Calculated properties

Compound	Symmetry	Theory	Electron m* (∥ b) [m₀]	Effective electron mass in the a direction [m₀]
TlYI$_4$	C2/m	r²SCAN+rVV10	0.35	1.5